First-principles data

According to r2SCAN+rVV10, an Al atom (bonded to O and 2 C, and to As of the surface) of intact adsorbed AlMe2(OiPr) on bare GaAs (110) substrate (surface coverage 0.74 nm⁻²) has an Al–O bond length of 1.85 Å, an Al-C bond length (min) of 1.97 Å, a longest Al–C bond length of 1.98 Å, an aluminum–arsenic bond distance to the surface of 2.60 Å and a height relative to the topmost heavy atom of the surface before adsorption of 1.7 Å.
According to r2SCAN+rVV10, a surface Al atom (bonded to 3 O, and to P of the adsorbate; 0.2 Å above the adsorbate-free surface's top heavy atom) beside intact adsorbed PCl3 on pristine α-Al$_2$O$_3$(0001) (surface coverage 0.73 nm⁻²) (remark: at best metastable, as a reacted form is lower) has an Al–O bond length of 1.70 Å and a length of the Al-P bond to the adsorbed species of 2.50 Å.